Simulation summary

1. Ni (Fm-3m), A step (close-packed, with a square microfacet) on the (111) surface, unreconstructed, one layer high: LDA on rescaled PBEsol geometries (remark: the same calculation in r2SCAN+rVV10 missed its lab check; not resolved from 1) step energy per unit length relative to that of the close-packed B step (triangular microfacet), as a ratio 1.05